compound  space group  system  theory  result
YLu3O8  Cm  -  SOGGA11-X  calculated lowest direct band-gap energy E_dir 8.172 eV
silicon-III  -  biaxial ε_∥ = -1.6%, (001) plane  WC  E_strained − E_unstrained 5.597 meV/atom; mean in-plane stress (negative in compression) -3.180 GPa